DFT results

When Zn substituting for Mg in Mg3Y3PtPd2 [P31m] (1 in 9) is calculated with SevenNet-l3i5 (machine-learned potential), the substitution energy is -0.05 eV. We ran r²SCAN+D3(BJ)-ATM on La on the Ca site (La_{Ca}) in BaCaSe₃Zn [Cmcm, no. 63] (1 in 6) and found that its substitution energy is 0.58 eV.